Computed values

amorphous In-Ga-Zn oxide (In:Ga:Zn = 10:1:1), O atom (bonded to 2 In and 1 Zn; 2.80 Å from the defect) at interstitial H (charge -1; as H on metal; nearest metals In at 1.8 Å, Zn at 2.2 Å, In at 2.8 Å, In at 3.2 Å and In at 3.2 Å) by r2SCAN (remark: not checked against measurements; a learned potential made the glass; usually not the lowest form at this charge; includes a lasting rearrangement of the glass; without the cell's charged background, about 0.2 eV higher per unit of positive charge; with the core hole its sign may differ) → initial-state oxygen 1s core-electron binding energy minus its mean value in the film without defects -0.18 eV, ΔE_B(O 1s, initial state) with respect to the same site in the defect-free cell -0.17 eV
amorphous In2O3, O atom (bonded to 4 In; 3.22 Å from the defect) at an O vacancy (charge +2; the missing O was bonded to 3 In; nearest metals In at 2.0 Å, In at 2.1 Å, In at 2.2 Å, In at 3.4 Å and In at 3.6 Å) by r2SCAN (remark: not checked against measurements; a learned potential made the glass; without the cell's charged background, about 0.2 eV higher per unit of positive charge; with the core hole its sign may differ) → initial-state oxygen 1s core-electron binding energy minus its mean value in the film without defects 0.10 eV, ΔE_B(O 1s, initial state) with respect to the same site in the defect-free cell 0.04 eV
amorphous ternary oxide containing gallium and zinc in a mole ratio of 5 to 1, O atom (bonded to 2 Ga and 1 Zn; 2.58 Å from the defect) at an O vacancy holding one H (charge +1; as H on metal; the missing O was bonded to 3 Ga; nearest metals Ga at 1.6 Å, Ga at 1.9 Å, Ga at 2.3 Å, Ga at 3.2 Å and Ga at 3.6 Å) by r2SCAN (remark: not checked against measurements; a learned potential made the glass; includes a lasting rearrangement of the glass; without the cell's charged background, about 0.2 eV higher per unit of positive charge; with the core hole its sign may differ) → initial-state oxygen 1s core-electron binding energy minus its mean value in the film without defects -0.58 eV, ΔE_B(O 1s, initial state) with respect to the same site in the defect-free cell -0.34 eV
amorphous ternary oxide containing indium and gallium in a mole ratio of 2 to 1, O atom (bonded to 2 In and 1 Ga; to 3 In and 1 Ga without the defect; 2.88 Å from the defect) at an O vacancy holding two H (charge 0; as two H on metals; the missing O was bonded to 2 In and 1 Ga; nearest metals Ga at 1.9 Å, In at 2.0 Å, In at 2.1 Å, In at 3.4 Å and In at 3.8 Å) by r2SCAN (remark: not checked against measurements; a learned potential made the glass; the structure isn't a minimum in HSE06; includes a lasting rearrangement of the glass; with the core hole its sign may differ) → initial-state oxygen 1s core-electron binding energy minus its mean value in the film without defects -0.25 eV, ΔE_B(O 1s, initial state) with respect to the same site in the defect-free cell -0.75 eV